formula  space group  case  theory  work function Φ [eV]  lab value
(110) CdMn$_2$Si surface  No. 123  7.7 Å film  LDA  4.5  -
CoCuAl2  Cmme  (110) surface, 4.2 Å film  PBE  4.6  -
NiAs-type MoN  P63/mmc  (10-10) surface, 5.0 Å film  PBEsol  5.1  MoN (phase not stated): work function 5.33 eV (capacitor top electrode material)
(11$\bar{2}$0) Na$_6$SbBi surface  No. 187  8.1 Å film  PBE+D3  3.1  -